{"formula": "Ni₇W₆", "sg": "R3̄m", "case": "(0001) plane strained biaxially by +0.5%", "xc": "DFT-r2SCAN", "mean density of states in a window of roughly ±0.4 eV centred on EF [states/eV per atom]": 1.036, "total energy per atom referenced to zero strain [meV atom⁻¹]": 1.112, "mean in-plane stress (negative in compression) [GPa]": 2.803}
{"formula": "Sr2Ni2SnSi3", "sg": "Cm", "case": "+1.5% uniaxial strain along [100], other dimensions held", "xc": "HISS", "mean density of states in a window of roughly ±0.4 eV centred on EF [states/eV per atom]": 0.295, "total energy per atom referenced to zero strain [meV atom⁻¹]": 1.832, "uniaxial normal stress (compression negative) [GPa]": 1.991}